Simulation summary

| crystal | symmetry | theory | theoretical absorption onset relative to the band gap [eV] | optical absorption edge at 10 μm⁻¹ (direct transitions only) [eV] | α_dir(589 nm) [per μm] | theoretical maximum power conversion efficiency of a 0.5 μm thick solar cell from direct absorption [%] |
|---|---|---|---|---|---|---|
| TlPHSe3 | C2/m | r2SCAN+rVV10 shifted to the HSE06 gap | 0.52 | 2.98 | 0.14 | 13.6 |
| monoclinic CaMgTaN3 | P21/m | r2SCAN shifted to the HSE06 gap | 0.51 | 2.81 | 0.26 | 13.3 |
| monoclinic Na2SrNpBr8 | P2/m | r2SCAN+rVV10 shifted to the HSE06 gap | 0.05 | 5.02 | 0.00 | 12.8 |
| orthorhombic CsBaVS4 | Pnma | r2SCAN+rVV10 shifted to the HSE06 gap | 0.15 | 2.84 | 0.00 | 11.3 |
| triclinic RaFe2F7 | P-1 | r2SCAN+U shifted to the HSE06 gap | 2.19 | 3.52 | 0.00 | 0.5 |
| tetragonal NaZnP | P4/nmm | r2SCAN shifted to the HSE06 gap | 0.53 | 3.20 | 0.0091 | 11.7 |
| monoclinic UIBr3 | C2/m | r2SCAN+rVV10 shifted to the HSE06 gap | 0.08 | 3.65 | 0.00 | 9.1 |
| rhombohedral Pb3Sb2Te2S4 | R-3m | r2SCAN+rVV10 shifted to the HSE06 gap | 0.55 | 1.64 | 28 | 14.5 |
| monoclinic SrAgScSe3 | P21/m | r2SCAN shifted to the HSE06 gap | 0.70 | 2.81 | 0.93 | 15.9 |
| orthorhombic MoCr2Si6 | C222 | r2SCAN shifted to the HSE06 gap | 0.43 | 1.77 | 24 | 21.3 |
| rhombohedral NaYIn4S8 | R3m | r2SCAN shifted to the HSE06 gap | 0.37 | 3.07 | 3.0 | 24.3 |
| triclinic Ba3YTi2O8 | P-1 | r2SCAN+U shifted to the HSE06 gap | 0.08 | 1.42 | 4.0 | 27.9 |
| C15H11ClN4 | P-1 | r2SCAN+rVV10 shifted to the HSE06 gap | 0.02 | 2.84 | 0.00 | 6.5 |
| monoclinic KSnH3 | P21/m | r2SCAN shifted to the HSE06 gap | 0.05 | 3.00 | 0.00 | 9.1 |
| orthorhombic La2CuSbS5 | Ima2 | r2SCAN shifted to the HSE06 gap | 0.12 | 2.76 | 0.00 | 11.5 |
| rhombohedral CsK2Ag3Bi2 | R-3m | r2SCAN+rVV10 shifted to the HSE06 gap | 0.09 | 2.00 | 21 | 29.2 |